Computed values

According to r2SCAN, ScRuAs (P-62m) has an average QTAIM atomic volume of Sc of 10.4 Å3, an average QTAIM atomic volume of Ru of 18.7 Å3 and an average QTAIM atomic volume of As of 19.4 Å3.

According to r2SCAN, Nb₄InGaB₂ (P-6m2) has an average QTAIM atomic volume of Nb of 14.6 Å3, an average QTAIM atomic volume of In of 23.6 Å3, an average QTAIM atomic volume of Ga of 20.1 Å3 and an average QTAIM atomic volume of B of 12.1 Å3.